Computed values

crystal; system; theory; remark; change in apparent activation energy relative to the clean surface, both measured from the gas phase [eV]
reaction Ni(EtCp)2* → Ni(EtCp)* + (EtCp)* on Ni/Si-terminated NiSi(111) precovered with 3.9 I per nm²; 1.54 nm² cell; rev-vdW-DF2; "this method missed its lab check on clean surfaces' barriers; the barrier may be too high, as the path starts above the reactants' lowest state; the clean surface's value is doubtful"; 1.05
reaction Rh(hfac)(CO)2* → Rh(CF3C(O)CC(CF3)O)(CO)2* + H* on Rh(211) precovered with 1.1 hfac per nm²; 1.78 nm² cell, hfac: hexafluoroacetylacetonate; RPBE//rev-vdW-DF2; "a lower path, on which other bonds change too, may exist; it binds differently on the clean surface"; 2.28
reaction Ir(MeCp)(cod)* → Ir(cyclo[C(CH2)CHCHCHCH])(cod)* + H* on Ir(211) precovered with 1.1 (MeCp) per nm²; 1.82 nm² cell, cod: 1,5-cyclooctadiene; r2SCAN+rVV10//rev-vdW-DF2; "the same calculation in rev-vdW-DF2 missed its lab check on clean surfaces' barriers; it binds differently on the clean surface"; 0.51
the reaction Co(iPr-dad)2* → Co(CH3CH(CH3)NCHCNCH(CH3)CH3)(iPr-dad)* + H* on Co/Si-terminated CoSi(100) precovered with 10.2 H per nm²; 1.56 nm² cell, iPr-dad: 1,4-diisopropyl-1,4-diazabutadiene; r2SCAN+rVV10//rev-vdW-DF2; "the same calculation in rev-vdW-DF2 missed its lab check on clean surfaces' barriers; the slab's lower magnetic state isn't used; it binds differently on the clean surface"; 1.82
bond scission in SiH3CH3* to give CH3* and SiH3* on Si-terminated NbSi2(10-12) with a pre-existing F adlayer of 16.3 atoms per nm²; 1.53 nm² cell; RPBE//rev-vdW-DF2; "the layer has a lower arrangement that the search missed; the surface itself rearranges; the layer rearranges into a higher form than its reference, and a lower one may exist; may include a further rebuilding of the surface; a lower path, on which other bonds change too, may exist; the clean surface was searched harder than the layer; it binds differently on the clean surface"; 4.02
surface reaction SiH3CH3_ad → SiH2CH3_ad + H_ad on Si-terminated MoSi2(112) (tetragonal phase) in the presence of 8.1 coadsorbed Cl per nm²; 1.24 nm² cell; rev-vdW-DF2; "this method missed its lab check on clean surfaces' barriers; the layer has a lower arrangement that the search missed; the surface itself rearranges; the layer rearranges into a higher form than its reference, and a lower one may exist; may include a further rebuilding of the surface; it binds differently on the clean surface"; 1.30
reaction Ru(acac)2(CO)2* + O* → Ru(CH3C(O)CHC(CH2)O)(acac)(CO)2* + OH* on Ru(10-15) precovered with 5.9 O per nm²; 1.69 nm² cell, acac: acetylacetonate; RPBE//rev-vdW-DF2; "the layer rearranges into a higher form than its reference, and a lower one may exist; the search may have missed a lower arrangement of the layer; the clean surface's cell may differ in width"; 2.13
surface step Al(CH3)3(ads) → Al(CH3)2(ads) + CH3(ads) on Al/Rh-terminated RhAl(110) with a preadsorbed PF3 coverage of 3.0 nm⁻²; 1.01 nm² cell; optB88-vdW//rev-vdW-DF2; "the same calculation in rev-vdW-DF2 missed its lab check on clean surfaces' barriers; the clean surface's value is doubtful"; 0.20
SiH3N(CH3)2* → SiH2N(CH3)2* + H* over Si-terminated CoSi2(111) in the presence of 3.4 acetylacetonate (acac) per nm²; 1.49 nm² cell, acac: acetylacetonate; RPBE//rev-vdW-DF2; "the layer has a lower arrangement that the search missed; the surface itself rearranges; counts from the reactant's rearranged layer; the top may be too high, as its layer is in a higher form than the reactant's; the clean surface was searched harder than the layer; it binds differently on the clean surface; the clean surface's cell may differ in width; the clean surface's value is doubtful"; 2.56
MoF6* + B* → MoF5* + BF* over Mo(321) at an B precoverage of 16.2 per nm²; 1.11 nm² cell; rev-vdW-DF2; "this method missed its lab check on clean surfaces' barriers; the search may have missed a lower arrangement of the layer; the clean surface's value is doubtful; it binds differently on the clean surface"; 1.77
H loss from SiH3N(CH3)2* to give SiH2N(CH3)2* and H* on the Si-terminated (10-12) facet of TaSi2 already carrying 11.8 Si adatoms per nm²; 1.53 nm² cell; optB88-vdW//rev-vdW-DF2; "the same calculation in rev-vdW-DF2 missed its lab check on clean surfaces' barriers; the saddle has no imaginary mode on a rigid slab; it binds differently on the clean surface"; 0.99
reaction Si2Cl6* → 2 SiCl3* on Si-terminated C54-TiSi2(111) precovered with 3.7 CH3CH(CH3)O per nm²; 1.36 nm² cell; optB88-vdW//rev-vdW-DF2; "the same calculation in rev-vdW-DF2 missed its lab check on clean surfaces' barriers; the barrier may be too high, as the path starts above the reactants' lowest state; the surface itself rearranges; the layer rearranges into a higher form than its reference, and a lower one may exist; only an estimate, as no saddle converged; the clean surface's value is doubtful"; 0.79
reaction SiCl3* → SiCl2* + Cl* on Ru/Si-terminated CsCl-type RuSi(110) precovered with 14.4 Si per nm²; 0.97 nm² cell; optB88-vdW//rev-vdW-DF2; "the same calculation in rev-vdW-DF2 missed its lab check on clean surfaces' barriers; the clean surface's value is doubtful"; 0.46
the reaction AlH(CH3)2* → AlH(CH3)* + CH3* on Al/Sc-terminated Al3Sc(111) precovered with 3.0 (Cp) per nm²; 2.03 nm² cell; r2SCAN+rVV10//rev-vdW-DF2; "the same calculation in rev-vdW-DF2 missed its lab check on clean surfaces' barriers; the surface itself rearranges; may include a further rebuilding of the surface; the clean surface's cell may differ in width"; 0.61
WOCl4* + Si* → WOCl3* + SiCl* on Si-terminated tetragonal WSi2(112) with a Si precoverage of 14.5 per nm²; 1.24 nm² cell; RPBE//rev-vdW-DF2; "the surface itself rearranges; the search may have missed a lower arrangement of the layer; the clean surface was searched harder than the layer; only an estimate, as no saddle converged"; 0.74
splitting of surface-bound SiHCl3 into adsorbed SiCl3 and one hydrogen adatom on the silicon-terminated (110) face of Mo3Si precovered with 8.9 chlorine atoms per square nanometer; 1.35 nm² cell; r2SCAN+rVV10//rev-vdW-DF2; "the same calculation in rev-vdW-DF2 missed its lab check on clean surfaces' barriers; the layer rearranges into a higher form than its reference, and a lower one may exist; DFT didn't follow the whole path; it binds differently on the clean surface; the clean surface's value is doubtful"; 2.92